DFT results

pyrochlore Y$_{2}$Hf$_{2}$O$_{7}$ / PBEsol, at the ground state's structure / estimated E$_{C}$ − E_5d(Ce³⁺): -0.37 eV
NaGdO2 in I41/amd / PBEsol, at the ground state's structure / estimated E$_{C}$ − E_5d(Ce³⁺): -0.13 eV